DFT results

tetragonal Hf2GeSb3 (space group P-4m2) by r²SCAN => N(EF) including spin-orbit coupling 0.29 per eV per atom